Simulation summary

Task: estimate the PBEsol result for TiIr2Al (Fm-3m, no. 225).
Answer: softest optical mode frequency at q = 0 (negative if unstable) 61.16 cm-1

Task: estimate the HSE06+D3 result for TeBr3 (Cm) (at 1.5 GPa).
Answer: softest optical mode frequency at q = 0 (negative if unstable) 33.85 cm-1